{"formula": "SnAu₁₁Sr", "sg": "C2/m, #12", "xc": "r²SCAN", "calculated VBM–CBM gap [eV]": 0.0}
{"formula": "Ir₃Ni₃Ti₂", "sg": "P4mm, #99", "xc": "r2SCAN+rVV10", "average surface energy of the equilibrium crystal shape [J m⁻²]": 3.043, "percentage area of the main crystallographic form in the equilibrium habit [%]": 42, "Wulff shape flatness": 1.08, "Wulff shape elongation": 1, "ECS sphericity": 0.95, "E_f of a 5 nm nanoparticle [eV per atom]": -0.284}
{"formula": "GaCo₅Mn₄", "sg": "P4/mmm, #123", "xc": "r2SCAN+rVV10", "E_f [eV per atom]": -0.2}
{"formula": "LiGeSbTe₃", "sg": "P1, #1", "case": "(210) facet", "xc": "r²SCAN", "surface energy σ [J m⁻²]": 0.2}
{"formula": "LiInO2", "sg": "I41/amd", "xc": "r2SCAN+rVV10", "ρ [g/cm³]": 5.94, "energy relative to the most stable decomposition products [meV per atom]": -44, "E_coh [eV per atom]": 4.49}
{"formula": "WCdN₂", "sg": "P6₃/mmc, #194", "xc": "r2SCAN+rVV10", "E_f [eV per atom]": -0.3}
{"formula": "TlCa₃N", "sg": "Pm3̄m, #221", "case": "(111) facet", "xc": "r2SCAN+rVV10", "work function [eV]": 3.5}
{"formula": "Ga2SiTe", "sg": "I-42d", "case": "(211) surface", "xc": "r2SCAN+rVV10", "surface energy σ [J m⁻²]": 0.8}
{"formula": "TaTiSbO₆", "sg": "P1̄, #2", "xc": "HSE", "E_f [eV per atom]": -2.6}
{"formula": "LaScGa", "sg": "P4/nmm", "xc": "r2SCAN+rVV10", "magnetic moment per atom [Bohr magnetons per atom]": 0.3}
{"formula": "SrGd2O4", "sg": "Pnma", "xc": "HSE", "calculated VBM–CBM gap [eV]": 5.1}
{"formula": "Cu₄BaAs₂", "sg": "R3̄m, #166", "case": "(112̄0) facet", "xc": "r²SCAN", "surface energy σ [J m⁻²]": 0.7}